Computed values

Within r²SCAN, the (11-20) surface of NbV2C2 (R-3m) (7.5 Å film) is found to have a net magnetic moment of 0.17 μB per atom.
Within HSE06, zirconium on the hafnium site (Zr_Hf) in GeHfO3 (R3m) (substitution level 1/9) is found to have a calculated widest gap near the Fermi level of 4.743 eV and a calculated gap between filled and empty levels of 4.743 eV.
An atomically thin sheet of CdI2-type cobaltous bromide (4 layers thick) was studied in r2SCAN+rVV10, where its net magnetic moment equals 1.00 μB per atom.
A (110) slab of Bi3Te2Se2 (C2/m) (8.3 Å thin film) was studied in r²SCAN, where its ionization potential equals 4.44 eV.
Within r²SCAN, a neutral arsenic-on-aluminum antisite (As_Al) (next to 3 As and 1 Sb) in Al6As5Sb (C222) (24-site supercell, all Δμ = 0 relative to the elemental phases) is found to have a formation energy of 2.37 eV.
Within SevenNet-0 (machine-learned potential), RhAuIn4 (P4/mmm) is found to have a shear modulus (Hill average) of 15.49 GPa, a Young's modulus (Hill average) of 43.30 GPa, an elastic constant C11 of 95.06 GPa, an elastic constant C12 of 60.70 GPa, an elastic constant C13 of 59.10 GPa and an elastic constant C33 of 85.21 GPa.
A neutral silicon-site vacancy (V_Si) in ScFe4Si2 (P42/mnm) (28-site supercell, all Δμ = 0 relative to the elemental phases) was studied in r²SCAN (remark: doubtful: it includes the strain energy of another functional's geometry), where its formation energy equals 2.17 eV.
Within PBEsol, La6ZnGa5 (Immm) is found to have a density of states within about 0.4 eV of the Fermi level of 0.775 states/eV per atom.
A (101) slab of Hf5MnRh4 (P4/mmm) (9.4 Å thin film) was studied in r²SCAN, where its work function equals 3.75 eV.
Within PBEsol, a (001) slab of FrGaS2 (C2/c) (8.2 Å thin film) is found to have a surface energy of 0.43 J/m².
A (11-20) slab of GdAl2Si2 (P-3m1) (4.2 Å thin film) was studied in HSE06, where its density of states within about 0.2 eV of the Fermi level equals 0.309 states/eV per atom, its spin polarisation near the Fermi level equals 7.37 % and its largest spin moment on one atom equals 7.130 μB.
Within r²SCAN, a (100) slab of MgZn2S2Se (Imm2) (5.8 Å thin film) is found to have a calculated band gap of 2.81 eV.
A neutral sodium-on-arsenic antisite (Na_As) (next to 4 Li and 2 Na) in ordered CsNa0.5Li1.5As (Pm) (supercell of 32 atoms) was studied in PBEsol (remark: doubtful), where its net spin moment of the cell equals 0.249 μB and its largest spin moment on one atom equals 0.021 μB.
Within HSE06, Ca3Ni7Ge2 (R-3m) is found to have a volume of 15.2 Å³ per atom.
A neutral selenium-site vacancy (V_Se) (site 3 of 4) in NbWMo2Se8 (Imm2) (supercell of 24 atoms) was studied in r2SCAN+rVV10, where its mean outward shift of the defect site's first shell of neighbours equals -0.026 Å and its largest shift of a host atom equals 0.041 Å.
Lanthanum on the yttrium site (La_Y) in CrB-type yttrium monosilicide (substitution level 1/16) was studied in r2SCAN+SOC (remark: doubtful: it includes the strain energy of another functional's geometry), where its substitution energy equals 0.53 eV.